Calculated properties

We ran DFT-HSE06 on a two-dimensional (2D) nanosheet of MoTe2 (+2.4% in-plane biaxial strain) and found that its electron affinity is 4.01 eV.